First-principles data

crystal; symmetry; case; functional; surface energy [J/m2]
beta-Ca2SiO4; #14; (100) surface plane; DFT (r2SCAN); 0.9
SrGeSe2; Pmc21; (110) surface; r2SCAN+rVV10; 0.5
antiperovskite Mn3RhN; Pm-3m; (310) surface; DFT (r2SCAN); 1.8
Na-Sn-Bi compound Na2SnBi; #123; (101) surface plane; r2SCAN+rVV10; 0.5
Ti3CoN; Cmcm; (131) surface; DFT (r2SCAN); 2.4
yellow-phase CsSnI3; -; (110) surface plane; r2SCAN+rVV10; 0.2
Al12Si (aluminum silicide); #204; (211) surface plane; DFT (r2SCAN); 0.9
Th-Sc-Fe compound ThSc2Fe9; #166; (0001) surface plane; DFT (r2SCAN); 2.0
filled beta-Mn-type Mo3Ni2N; -; (110) surface plane, spin polarisation off; DFT (r2SCAN); 2.9
Zn2Sc2O5 (zinc scandium oxide); #160; (11-20) surface plane; DFT (r2SCAN); 1.1
brannerite-type MgV2O6; -; (111) surface plane; DFT (r2SCAN); 0.7
tetragonal Nb3Si; -; (130) surface plane; DFT (r2SCAN); 2.5